Computed values

Formula  Space group  Case  Method  Remark  Result
monoclinic Nb$_2$Y$_2$C$_3$  C2/m, #12  (001)-oriented surface, 10.9 Å thick  r2SCAN  -  mean nearest-neighbour distance 2.199 Å; distance between the top and bottom atomic planes of the slab 8.935 Å; minimum interatomic distance 2.011 Å
tetragonal Ir$_5$Ti$_4$Sc  P4/mmm, #123  (110)-oriented surface, 8.3 Å thick  HSE06  -  vacuum work function 4.4 eV
hexagonal Y$_4$SnC$_2$Bi  P$\bar{6}$m2, #187  (11$\bar{2}$0)-oriented surface, 7.2 Å thick  HISS  doubtful: it includes the strain energy of another functional's geometry  specific surface energy 1.1 J/m2
CaCo2SiGe  I4mm  In substituting for Ge, 20% In  v2-sregTM  -  near-Fermi-level density of states (DOS, window half-width ≈ 0.4 eV) 0.490 states/eV per atom
orthorhombic GaInP$_2$  Cmmm, #65  -  PBEsol  -  Hill shear modulus 29.77 GPa; VRH Young's modulus 78.00 GPa; VRH Poisson's ratio 0.310; empirical-model Hv 4.495 GPa; speed of sound (longitudinal, polycrystalline) 5.018 km s⁻¹; polycrystalline shear wave velocity 2.633 km s⁻¹
tetragonal AlCuNi$_2$  I$\bar{4}$m2, #119  (100)-oriented surface, 3.6 Å thick  r2SCAN  -  specific surface energy 2.1 J/m2
monoclinic Ga$_4$Ca  C2/m, #12  -  r2SCAN  -  heat of formation -0.4 eV/atom
triclinic Cu$_3$Au$_2$Pt$_2$  P$\bar{1}$, #2  neutral platinum antisite on the gold site, 28 atoms per supercell  LDA  -  near-Fermi-level density of states (DOS, window half-width ≈ 0.4 eV) 0.501 states/eV per atom
monoclinic Cd$_2$Cs$_2$OSe$_2$  C2/m, #12  (010)-oriented surface, 10.8 Å thick  LDA  -  electron affinity 3.2 eV
orthorhombic Ge$_3$Si  Pmc2$_1$, #26  neutral germanium vacancy defect (site 2 of 3), Ge-rich limit, 32-atom supercell  PBEsol  doubtful: a label or description may not fit the structure that was computed  defect formation enthalpy ΔH$_f$ 2.4 eV
tetragonal NiPtFe$_2$  I4/mmm, #139  (100)-oriented surface, 3.6 Å thick  PBEsol  -  calculated VBM–CBM gap 0.0 eV
tetragonal Cr$_2$ScYO$_8$  I$\bar{4}$m2, #119  (100)-oriented surface, 6.9 Å thick  PBEsol  -  vacuum work function 5.0 eV
monoclinic Cu$_4$Hf$_3$Si$_4$  C2/m, #12  indium-on-silicon substitution (3-fold site), 1 in every 12 substituted  r2SCAN  -  substitutional energy 1.6 eV
tetragonal CoYLa$_2$Mg  P4/mmm, #123  neutral yttrium vacancy defect, 30-atom supercell, referenced to the pure elements  r2SCAN  doubtful  defect formation enthalpy ΔH$_f$ 2.0 eV
BaRhO6I  P312  (11-20) surface, 7.9 Å film  HSE06  -  electron affinity 4.1 eV
orthorhombic Cu$_2$Au$_3$  Fmmm, #69  -  PBEsol  -  near-Fermi-level density of states (DOS, window half-width ≈ 0.4 eV) 0.294 states/eV per atom; Hill shear modulus 33.72 GPa; VRH Young's modulus 94.91 GPa; VRH Poisson's ratio 0.407; speed of sound (longitudinal, polycrystalline) 3.658 km s⁻¹; polycrystalline shear wave velocity 1.446 km s⁻¹